Calculated properties

Task: estimate the r2SCAN+rVV10 result for a (211̄)-oriented Cs₅RbPtTe₂ surface (Pm).
Answer: E_surf 0.3 J/m^2

Q: What does r2SCAN+rVV10 give for the (1̄11) face of (C₃AsN₃F₈)₃(C₃AsN₃IF₇) (P1)?
A: The E_surf is 0.1 J/m^2.

Task: estimate the DFT-r2SCAN result for the (110) surface of YHfNi2 (Amm2) (no spin).
Answer: E_surf 1.4 J/m^2

Task: estimate the DFT-r2SCAN result for a (101)-oriented Ti₃Fe₉Al₄ surface (P4/mmm).
Answer: E_surf 2.0 J/m^2

Task: estimate the DFT-r2SCAN result for the (110) surface of Li3CuHgZnSnSiS8 (P1) (remark: may be polar).
Answer: E_surf 0.3 J/m^2

Task: estimate the DFT-r2SCAN result for a (100)-oriented Mg₁₃Cd₄Al₁₂ surface (I4̄3m).
Answer: E_surf 0.7 J/m^2

Q: What does DFT-r2SCAN give for a (010)-oriented ScAl₂BO₆ surface (Pnma)?
A: The E_surf is 1.4 J/m^2.

Q: What does DFT-r2SCAN give for a (001)-oriented Ti₃Tc₂Cd surface (P4/mmm)?
A: The E_surf is 1.3 J/m^2.

Task: estimate the DFT-r2SCAN result for the (0001) surface of HfTi2Sn3B2O9N2 (P312).
Answer: E_surf 0.0 J/m^2

Task: estimate the DFT-r2SCAN result for a (110)-oriented Cd₁₄TiTe₁₆ surface (P4̄2m).
Answer: E_surf 0.3 J/m^2

Q: What does r2SCAN+rVV10 give for a (123)-oriented Cs₄Mg₃Cd₃Te₈ surface (I222)?
A: The E_surf is 0.3 J/m^2.

Task: estimate the DFT-r2SCAN result for a (022̄1)-oriented ScZr₂Ni₂ surface (R3̄) (no spin).
Answer: E_surf 1.7 J/m^2

Task: estimate the DFT-r2SCAN result for the (116) surface of TiV2Ru2 (I4/mmm).
Answer: E_surf 2.9 J/m^2

Q: What does r2SCAN+rVV10 give for the (010) face of Al₂O₂(CN₂) (Cmc2₁)?
A: The E_surf is 0.9 J/m^2.

Task: estimate the DFT-r2SCAN result for a (010)-oriented Li₄WO₅ surface (P1̄).
Answer: E_surf 0.6 J/m^2

Q: What does r2SCAN+rVV10 give for the (101) surface of tetragonal CsAuI3 perovskite (I4/mmm)?
A: The E_surf is 0.2 J/m^2.